Calculated properties

When GdCoPbSi2 in C2 is calculated with GGA-PBEsol, the density of states within about 0.4 eV of the Fermi level is 0.589 states/eV per atom, the spin polarisation near the Fermi level is -33.57 %, the largest spin moment on one atom is 6.923 μB and the energy relative to the I4mm order is 5.044 meV/atom. We ran PBEsol+DMFT on Cu2MoBr6 in R-3 and found that its calculated band gap is 0.00 eV. When CuSr2O2I in R-3m ((0001)-plane biaxial strain: -2.4%) is calculated with WC, the volume is 22.7 Å³/atom. When GaCu2CoSc4 in R-3m ((10-10)-plane biaxial strain: +1.2%) is calculated with PET-OMat-S (machine-learned potential), the volume is 17.3 Å³/atom. When Sc2Pb2S3Po2 in P-3m1 is calculated with rVV10, the volume is 27.6 Å³/atom. When AlCoV2 in Immm is calculated with MS-PBEl, the density of states within about 0.2 eV of the Fermi level is 0.571 states/eV per atom and the mean Fermi velocity is 2.998 10⁵ m/s. When Pb4SSeTe2 in Imma (strained +3% in shear between [010] and [001]) is calculated with GGA-PBEsol, the energy relative to the unstrained cell is 1.382 meV/atom and the shear stress is 0.490 GPa. We ran HSE06 on IrBaCs2O4 in I-4m2 (remark: not the ground state) and found that its calculated band gap is 2.31 eV. When CsLi2Br3 in P-4m2 is calculated with GGA-PBEsol (remark: without LO-TO splitting), the highest zone-center phonon frequency is 360 cm-1. When Pb2SnSTeSe in Cm is calculated with r²SCAN, the calculated band gap is 0.62 eV. When α-magnesium sesquicarbide is calculated with PET-OMat-S (machine-learned potential), the volume is 12.9 Å³/atom. When SnSiO4 in P312 ((0001)-plane biaxial strain: +3%) is calculated with CHGNet 0.3.0 (machine-learned potential), the volume is 20.7 Å³/atom. When Cu7Ag in P-6m2 (-1.5% biaxial strain in the (10-10) plane) is calculated with EAM (force field), the volume is 12.4 Å³/atom. We ran r²SCAN on Bi2Ge2O7 in Fd-3m and found that its calculated smallest direct gap is 3.504 eV. We ran PET-OMAD-S (machine-learned potential) on Cu5Ru in P4/mmm (remark: without LO-TO splitting) and found that its highest zone-center phonon frequency is 249 cm-1. We ran LDA on Mg2Pd2TeSeO12 in C2 (remark: doubtful: it includes the strain energy of another functional's geometry) and found that its formation energy is -1.50 eV/atom.